Computed values

ωB97X-D3(BJ) predicts that gaseous HCOF⁻ (doublet, anion of: formyl fluoride) (remark: the ion is at best metastable) has a harmonic wavenumber (mode 1 of 6 in ascending order) of 460 cm-1, a harmonic wavenumber (mode 2 of 6 in ascending order) of 667 cm-1, a harmonic wavenumber (mode 3 of 6 in ascending order) of 1016 cm-1, a harmonic wavenumber (mode 4 of 6 in ascending order) of 1243 cm-1, a harmonic wavenumber (mode 5 of 6 in ascending order) of 1531 cm-1 and a harmonic wavenumber (mode 6 of 6 in ascending order) of 2722 cm-1.

ωB97M-V//ωB97X-D3(BJ) gives the gas-phase ion-pair formation e⁻ + SnMe3(CH2Ph) → SnMe2(CH2Ph)⁺ + CH3⁻ + e⁻ (remark: not checked against measurements) a thermochemical threshold energy at 0 K of 8.93 eV.

PBE0-D3(BJ)/SMD//B3LYP-D4 with no outer waters predicts that the aqueous conversion of [NbOCl(OH)3(H2O)]⁻ (distorted octahedral, singlet) to [NbOCl(OH)3]⁻ (square pyramidal, singlet) (balanced by liquid water) (remark: not checked against measurements) has a standard Gibbs energy change at 25 °C of -6.3 kJ/mol.

optB88-vdW//rev-vdW-DF2 gives BHBr2 adsorbed on Mo(111) (remark: the same calculation in rev-vdW-DF2 missed its lab check) an adsorption energy (negative if bound) of -2.90 eV and a formation energy (against HBr(g), BH3(g) and H2(g)) of -4.46 eV.

hybrid DFT (HSE06) gives the P_i defect in cristobalite-like GeSe2 in I-42d, no. 122 (remark: a lower state may be missing; this method missed its lab check on levels) a zero phonon line (electron capture at charge 0) of 1.35 eV, a relaxation energy (electron capture at charge 0) of 0.68 eV, a mean phonon energy (electron capture at charge 0) of 12 meV, a lower bound on the Huang Rhys factor (electron capture at charge 0) of 59.1, a classical barrier to nonradiative capture (electron capture at charge 0) of 0.16 eV and an emission peak if radiative (electron capture at charge 0) of 0.67 eV.

DFT (r2SCAN) predicts that a Zn atom (bonded to 4 O; 2.29 Å from the defect) at an O vacancy holding one H (charge -1; as H on metal; the missing O was bonded to 3 In and 1 Zn; nearest metals In at 1.7 Å, In at 2.1 Å, In at 2.5 Å, In at 2.7 Å and Zn at 3.7 Å) in a-InGaZnO (In:Ga:Zn = 3:1:2) (remark: not checked against measurements; a learned potential made the glass; it may ionize in a larger cell; metals trap two of the electrons, and in HSE06 such forms are almost never as stable as charge +1; without the cell's charged background, about 0.2 eV higher per unit of positive charge; with the core hole its sign may differ) has an initial-state Zn 1s binding-energy shift (relative to its element's mean in the defect-free film) of -0.22 eV and an initial-state Zn 1s binding-energy shift (relative to the same atom without the defect) of -0.25 eV.

rev-vdW-DF2 gives the reaction CCH2CH2CH(O)CHC* + O* → CCHCH2CH(O)CHC* + OH* on W(110) (remark: this method missed its lab check) an activation barrier from the separately adsorbed reactants of 1.47 eV.

r²SCAN+rVV10//PBE0-D3(BJ) predicts that the gas-phase reaction Al(CH3CH(CH3)O)(C2H5)2 → AlH(CH3CH(CH3)O)(C2H5) + C2H4 (remark: the same calculation in ωB97M-V missed its lab check) has a reaction enthalpy at 298 K of 128.2 kJ/mol.

CCSD(T)//ωB97X-D3(BJ) predicts that the splitting of a free PtF3 molecule into neutral PtF2 and F fragments (remark: not checked against measurements) has a bond dissociation energy at 0 K of 2.17 eV.

scalar-relativistic r²SCAN gives an isolated pair of neutral V and Tc atoms (lowest electronic state found, classical scattering by the repulsive part of the potential, Tc striking V at rest, by laboratory energy) (remark: not checked against measurements) a nuclear stopping cross section (at 292 eV) of 460 eV Å², a nuclear stopping cross section (at 877 eV) of 915 eV Å², a nuclear stopping cross section (at 2922 eV) of 1760 eV Å² and a nuclear stopping cross section (at 8766 eV) of 2720 eV Å².

r²SCAN+rVV10 predicts that Sc/Nb co-substituted Pca2₁ Hf0.5Zr0.5O2 (Sc on 12.5% of cation sites, Nb on 12.5% of cation sites) (stress-free, one quasi-random Hf12Zr12Sc4Nb4O64 cell, uniform polarization reversal with the polar and spacer layers swapping roles) (remark: this method missed its lab check; another path to the same state is lower; real films switch at far lower fields) has an intrinsic coercive field from the path's steepest slope (forward) of 13.2 MV/cm and an intrinsic coercive field from the path's steepest slope (backward) of 13.5 MV/cm.

r²SCAN-D4/SMD//B3LYP-D4 predicts that the aqueous cleavage of the Ga-N bond of [Ga(OH)3-NH2]⁻ (a cluster model of GaN in an alkali) by F⁻ (3 further explicit waters, etchant at 1 mol/L, a path on which the metal first binds the new group) (remark: this method missed its lab check; the change with temperature is unreliable; continuum solvation is poor at so high a charge; the metal has fewer neighbors than in many solids, so may react far more easily than its film; the metal may hold too few waters; ωB97M-V's barriers on metals are below measured ones) has a log10 of the Eyring rate per bond in s⁻¹ (80 °C, 1 mol/L of etchant) of 6.1.

LAK on r²SCAN geometries gives an O atom (bonded to 2 In, 1 Ga and 1 Zn; 3.71 Å from the defect) at interstitial H (charge -1; as a hydroxyl; nearest metals Ga at 2.4 Å, In at 2.6 Å, Zn at 2.9 Å, Ga at 3.1 Å and Ga at 3.3 Å) in amorphous In-Ga-Zn oxide (In:Ga:Zn = 1:1:2) (remark: such values missed their lab check; a learned potential made the glass; metals trap two of the electrons, and in HSE06 such forms are almost never as stable as charge +1; includes a lasting rearrangement of the glass; the sign means little, as η is near 1) a quadrupole coupling C_Q of ¹⁷O of -3.01 MHz.

DFT (r2SCAN) predicts that hexagonal AlN (layered, basal planes fixed flat) with site occupancies of 8.33% Mg (cation) and 8.33% O (anion) (stress-free, one quasi-random Al44Mg4N44O4 cell) (remark: not checked against measurements) has an energy relative to the wurtzite phase of 189.2 meV per formula unit.

RPBE//r²SCAN+rVV10 predicts that the reaction SiHCl3(g) → SiHCl2* + Cl* (dissociative adsorption) at the two atoms of one dimer (bare Ge and bare Ge) on Ge0.875Sn0.125(001)-(2×1) with H background coverage around the reaction site, fully strained to Ge (−1.9%) (2.56 nm² cell) (remark: not checked against measurements; one random arrangement of the alloy) has an adsorption energy before reaction (negative if bound) of 0.17 eV and a reaction energy (from the separated reactants to the product) of -0.60 eV.

LAK ΔSCF on r²SCAN geometries predicts that an O atom (neighbours Ga at 1.80 Å (which has 4 O), Zn at 1.90 Å (3 O), Zn at 1.93 Å (4 O); 2.47 Å from the defect) at interstitial H (charge -1; as H on metal; nearest metals Zn at 1.6 Å, Zn at 1.7 Å, Zn at 2.4 Å, Zn at 2.8 Å and Ga at 3.5 Å) in amorphous Ga-Zn-O with Ga:Zn = 2:1 (remark: not checked against measurements; a learned potential made the glass; usually not the lowest form at this charge; includes a lasting rearrangement of the glass; without the cell's charged background, about 0.2 eV higher per unit of positive charge) has a core-level O 1s binding-energy shift (relative to its element's mean in the defect-free film) of -0.41 eV.

r²SCAN ΔSCF on r²SCAN+rVV10 geometries predicts that an N atom (in C2H5N; bonded to 2 C, and to 2 Ru of the surface) of the adsorbed product of the step NMe2* → MeN=CH2* + H* (earlier: NMe2 is adsorbed alone) on bare Ru(0001) (coverage 0.99 per nm²) (remark: not checked against measurements; the product may have lower forms) has a core-level N 1s binding-energy shift (relative to N bonded to H and 2 C in gaseous HNMe2, after adding the adsorbate-free surface's work function) of -1.75 eV, an initial-state part of the N 1s shift (relative to N bonded to H and 2 C in gaseous HNMe2, after adding the adsorbate-free surface's work function) of 2.46 eV and a final-state (screening) part of the N 1s shift (relative to N bonded to H and 2 C in gaseous HNMe2, after adding the adsorbate-free surface's work function) of -4.21 eV.

rev-vdW-DF2 on r²SCAN+rVV10 geometries gives one Kr atom in porous organosilicate glass (SiCOH) with a CH3:Si ratio of 2:3 (Si27C18O45H54 model) (at one cell's bottleneck, centred 2.64 Å from the nearest atom of the undisturbed glass, closest contact Kr to H 2.87 Å) (remark: not checked against measurements; the glass is a bond-switching model; a lower path may be missing; the top is approximate, as no saddle converged) a barrier to permeation (highest point of the easiest path through the glass, relative to the free gas) of -0.11 eV and a barrier to diffusion (highest point of the easiest path through the glass, relative to the lowest site) of 0.11 eV.

transition-state theory with Eckart tunneling on PW6B95-D3(BJ)//ωB97X-D3(BJ) gives the bimolecular gas-phase exchange SiH3N(CH3)2 + AlI3 → SiH2IN(CH3)2 + AlHI2 (remark: not checked against measurements; the pair may be trapped as a complex) a log10 of the rate constant in cm³ molecule⁻¹ s⁻¹ (100 °C, high-pressure limit) of -18.3, a log10 of the rate constant in cm³ molecule⁻¹ s⁻¹ (200 °C, high-pressure limit) of -17.7, a log10 of the rate constant in cm³ molecule⁻¹ s⁻¹ (300 °C, high-pressure limit) of -17.4 and a log10 of the rate constant in cm³ molecule⁻¹ s⁻¹ (400 °C, high-pressure limit) of -17.1.

r²SCAN+rVV10 gives tricarbonyl(2,3-dimethylbutadiene)ruthenium adsorbed on diamond(100)-(2×1), with one H on each dimer atom (coverage 0.99 per nm², intact) (remark: not checked against measurements) an adsorption energy (negative if bound) of -0.56 eV.

r²SCAN-D4//ωB97X-D3(BJ) gives the splitting of a free NiHI molecule into neutral NiH and I fragments (remark: not checked against measurements; an electronic state is unsure) a bond dissociation energy at 0 K of 2.58 eV.

LAK on r²SCAN geometries predicts that an O atom (bonded to 2 In and 2 Zn; to 2 In and 1 Zn without the defect; 3.02 Å from the defect) at interstitial H (charge +1; as a hydroxyl; nearest metals Zn at 2.5 Å, Zn at 2.5 Å, Zn at 2.5 Å, In at 2.6 Å and In at 2.7 Å) in a-InGaZnO (In:Ga:Zn = 2:1:2) (remark: such values missed their lab check; a learned potential made the glass; the structure isn't a minimum in HSE06) has a quadrupole coupling C_Q of ¹⁷O of -2.58 MHz.

PW6B95-D3(BJ)//ωB97X-D3(BJ) predicts that an intermediate of the gas-phase ligand exchange RhCl3 + Al(C2H5)3 → Rh(C2H5)Cl2 + Al(C2H5)2Cl (singlet, with both the old and the new bonds) (remark: not checked against measurements; a ground state's spin is unsure) has an enthalpy at 298 K relative to the separated reactants of -312.1 kJ/mol.

rev-vdW-DF2 gives the elementary step cyclo[C(CH2)CHCHCHCH]* + O* -> cyclo[C(CH)CHCHCHCH]* + OH* on the Ir(111) surface (remark: not checked against measurements) a reaction energy (each species adsorbed separately) of 0.85 eV.

B2GP-PLYP-D3(BJ)//ωB97X-D3(BJ) predicts that the gas-phase dissociative ionization e⁻ + Ga(CH2SiMe3)Cl2 → GaCl2 + CH2SiMe3⁺ (rearranged) + 2 e⁻ (remark: not checked against measurements) has a thermochemical threshold energy at 0 K of 9.78 eV.

transition-state theory on HSE06-D3(BJ)//r²SCAN+rVV10 predicts that the reaction HfCl4 → HfCl3* + Cl* at a full inhibitor layer of HCOOH (bound by HCOOH + OH* → CHO2* + H2O; 6.7 per nm²), less one molecule per cell, on amorphous HfO2 surface with an OH density of 6.7 nm⁻² (1.19 nm² cell, gas at 10 Pa) (remark: not checked against measurements; from a constrained structure, not a true saddle; one patch of a glass that a learned potential made; with estimated vibrations) has a Arrhenius activation energy of the reaction from the adsorbed state (250 °C) of 0.95 eV, a log10 of the rate constant of the reaction from the adsorbed state in s⁻¹ (250 °C) of 3.5 and a log10 of the forward rate per site in s⁻¹, ignoring the reverse reaction (250 °C) of 2.6.

DFT (PBEsol) gives ZrO2 in the tetragonal P42/nmc phase with 6.25% silicon and 6.25% titanium substitution on the cation sublattice (stress-free, one quasi-random Zr28Si2Ti2O64 cell) (remark: not checked against measurements; the tetragonal cell is distorted, and is tetragonal only on average) a shortest edge of the pseudocubic cell of 5.024 Å, a middle edge of the pseudocubic cell of 5.040 Å and a longest edge of the pseudocubic cell of 5.212 Å.

DFT (r2SCAN) predicts that interstitial H near the interface of Al2O3 on Al0.25Ga0.75N(0001) (4.6 Å into the Al0.25Ga0.75N from interface 1, the Ga face, (0001), of Al0.25Ga0.75N against Al2O3, bonded to 1 N at charge +1, bonded to 1 Al + 2 Ga at charge -1) (remark: one site in one model; shallow levels aren't counted; its depth differs with its charge) has a stable charge with the Fermi level at the VBM of Al0.25Ga0.75N of 1 e and a stable charge with the Fermi level at the CBM of Al0.25Ga0.75N of -1 e.

transition-state theory on optB88-vdW//r²SCAN+rVV10 gives MoO2Cl2 adsorbed on a full inhibitor layer of pivalic acid (bound by tBuCOOH + OH* → C5H9O2* + H2O; 3.6 per nm²), less one molecule per cell, on amorphous Al2O3 surface with an OH density of 7.2 nm⁻² (1.11 nm² cell) (remark: not checked against measurements; one patch of a glass that a learned potential made; the slab has a lower form; with estimated vibrations) a Arrhenius activation energy of molecular desorption (400 °C) of 1.03 eV, a log10 of the rate constant of molecular desorption in s⁻¹ (250 °C) of 7.3, a log10 of the rate constant of molecular desorption in s⁻¹ (400 °C) of 9.6 and a log10 of the rate constant of molecular desorption in s⁻¹ (550 °C) of 11.0.

rev-vdW-DF2 gives c-[CH2CH2CHCHCH] adsorbed on TaSi2(10-12) with Si termination a shortest bond from adsorbate C to surface Ta of 2.24 Å, a shortest bond from adsorbate C to surface Si of 1.91 Å and a longest C-C bond length within the adsorbate of 1.57 Å.

LAK on r²SCAN geometries gives an O atom (bonded to 1 Ga and 3 Zn; 2.91 Å from the defect) at an O vacancy holding one H (charge -1; as H on metal; the missing O was bonded to 2 Ga and 1 Zn; nearest metals Ga at 1.7 Å, Zn at 1.8 Å, Ga at 2.5 Å, Zn at 3.1 Å and Zn at 3.3 Å) in amorphous Ga-Zn oxide (Ga:Zn = 1:5) (remark: such values missed their lab check; a learned potential made the glass; metals trap two of the electrons, and in HSE06 such forms are almost never as stable as charge +1) a quadrupole coupling C_Q of ¹⁷O of 2.35 MHz.

DFT (r2SCAN) predicts that Zn and Ti co-doped wurtzite AlN (16.7% and 16.7% of cation sites, respectively) ((0001) film at +1% biaxial strain, one quasi-random Al32Zn8Ti8N48 cell) (remark: the same calculation in r2SCAN+rVV10 missed its lab check) has an optical permittivity perpendicular to c of 5.28 and an optical permittivity along c of 5.59.